Simulation summary

ordered Ga₀.₂₅Al₀.₇₅As (space group P2/m, No. 10) was studied in GGA-PBE, where its a equals 6.079 angstrom, its b lattice parameter equals 3.801 angstrom and its unit-cell parameter c equals 6.573 angstrom.

Al₂B₃As₅ (space group Cm, No. 8) was studied in GGA-PBEsol, where its formation energy per atom equals -0.02 eV atom⁻¹.